DFT results

orthorhombic Cu2GeSe3; PBE; cell length a 4.045 Å; lattice parameter b 11.87 Å; lattice constant c 5.590 Å; mass density 5.404 g/cm³; average nearest-neighbor distance ⟨d_NN⟩ 2.418 Å; closest atom–atom distance 2.411 Å; vs expt.: a = 5.55 Å (on the paper's own axes), density 5.57 g/cm³
trigonal HfCu2P2 in P-3m1, neutral Hf vacancy, pure-element reservoirs, 30-atom supercell; WC (remark: doubtful: it includes the strain energy of another functional's geometry); energy of formation 4.55 eV
Hf2S in P63/mmc, Zr substituting for Hf, 1 in 16; PET-MAD-S 1.6 (machine-learned potential); substitutional energy -0.08 eV
CuSe2 in Pnnm, (100) surface, 5.1 Å film; r2SCAN; E_vac − E_F 5.27 eV
B2 CoHf in Pm-3m, (1 1 0)-oriented surface, t_film = 4.5 Å; PBE; E_vac − E_F 3.78 eV
tetragonal ordered Sn0.25Si0.25Ge0.5 in P-4m2, In substituting for Sn, 1 of 8 replaced; PET-MAD-S 1.6 (machine-learned potential); substitutional energy 0.02 eV
rhombohedral SnPbSe2Te in R3m, free-standing 2D crystal, 1-layer; r2SCAN+rVV10; calculated E_gap 0.00 eV
trigonal ordered CaZnS1.5Se0.5 in P3m1, (11-20)-oriented surface, t_film = 6.3 Å; HSE06@PBE; ionization energy 5.97 eV
Ga6P5As in P3m1, Se substituting for P (site 1 of 5), 1 in 15; PET-MAD-S 1.6 (machine-learned potential); substitutional energy 0.08 eV
trigonal In3Ni2 in P-3m1, (0001)-oriented surface, t_film = 15.8 Å; LDA; E_vac − E_F 4.49 eV
Ge3Si3N8 in C2, Al substituting for Si (site 1 of 2), 1 in 6; PBE; cell length a 9.463 Å; lattice parameter b 6.751 Å; lattice constant c 6.632 Å; average of the 4 shortest interatomic distances from the doping site 1.889 Å; volume change per atom 1.559 %
calcite LuBO3, Zn substituting for B, 25% Zn-doped; PBEsol; cell length a 5.022 Å; lattice constant c 16.03 Å; average of the 3 shortest interatomic distances from the doping site 1.831 Å; volume change per atom 3.873 %